Computed values

compound; symmetry; case; functional; remark; result
InAs; F-43m; Frank partial of interstitial type, Burgers vector 1/3⟨111⟩, line along ⟨110⟩, fault plane (111), lowest core structure found, dipole array with cores 22 Å apart; DFT-r2SCAN; not checked against measurements; "prelogarithmic elastic factor 0.261 eV/Å; excess volume per unit length (mean of the As and In cores) -0.1 Å³/Å"
BN (boron nitride); F-43m; Frank partial at the edge of an interstitial-type faulted loop, b = 1/3⟨111⟩, line direction ⟨110⟩, stacking fault on (111), lowest-energy core structure found, dislocation dipole array with core separation 12 Å; DFT-r2SCAN; not checked against measurements; "prelogarithmic elastic factor 1.013 eV/Å; excess volume per unit length (mean of the B and N cores) 2.5 Å³/Å"
BP (boron phosphide); F-43m; undissociated 60° dislocation, Burgers vector 1/2⟨110⟩, line along ⟨110⟩, glide plane (111), core structure: glide set, with a 5/7 ring and a single period, dipole array with cores 16 Å apart; DFT-r2SCAN; not checked against measurements; "prelogarithmic elastic factor 0.971 eV/Å; excess volume per unit length (mean of the B and P cores) 2.1 Å³/Å"
CdTe (cadmium telluride); F-43m; 90° Shockley partial dislocation, b = 1/6⟨112⟩, ξ ∥ ⟨110⟩, (111) glide plane, most favourable core geometry identified, periodic array of dipoles with cores spaced 21 Å; DFT-r2SCAN; not checked against measurements; "prelogarithmic elastic factor 0.078 eV/Å; excess volume per unit length (mean of the Cd and Te cores) 1.1 Å³/Å"
GaP (gallium phosphide); F-43m; 90° Shockley partial dislocation, Burgers vector 1/6⟨112⟩, line along ⟨110⟩, glide plane (111), core structure: glide set, with the single-period reconstruction, dipole array with cores 19 Å apart; DFT-r2SCAN; not checked against measurements; "prelogarithmic elastic factor 0.186 eV/Å; excess volume per unit length (mean of the Ga and P cores) -0.1 Å³/Å"
InN (indium nitride); P6_3mc; pure edge threading dislocation with b = 1/3⟨11-20⟩, b = (1/3)⟨11-20⟩, u = [0001], gliding on (1-100), lowest-energy core of those found, periodic array of dipoles, d_core–core = 19 Å; DFT-r2SCAN; not checked against measurements; "prelogarithmic elastic factor 0.529 eV/Å; excess volume per unit length 0.7 Å³/Å"